Calculated properties

Q: What does DFT-PBE give for TiMoN2 (space group P-3m1)?
A: The ρ$_{calc}$ is 7.204 g cm⁻³, the mean NN distance is 2.150 Å, the lattice parameter a is 5.725 Å, the length of lattice vector c is 5.582 Å and the avg. NN distance at the Ti site (6 neighbors) is 2.152 Å.